Simulation summary

Formula; Space group; Case; Functional; Result
SrZrSbPO8; Cm, No. 8; -; HSE06; "density ρ 4.154 g/cc; average nearest-neighbor distance ⟨dNN⟩ 1.785 angstrom; unit cell dimension a 8.522 angstrom; length of lattice vector b 5.674 angstrom; c-axis lattice parameter 7.599 angstrom; angle β between the conventional lattice vectors a and c 90.54 deg"
HfSe; P63/mmc; -; SOGGA; B0 145 GPa
ordered AlTe0.5Se0.5; -; ultrathin sheet; SevenNet-0 (machine-learned potential); mean in-plane stiffness (2D Young's modulus) 45.54 N/m
TiGeO4; I-4, No. 82; constrained to the SiGeO4 lattice; HSE06; "average nearest-neighbor distance ⟨dNN⟩ 1.741 angstrom; mean distance between the titanium site and the 4 closest atoms 1.794 angstrom"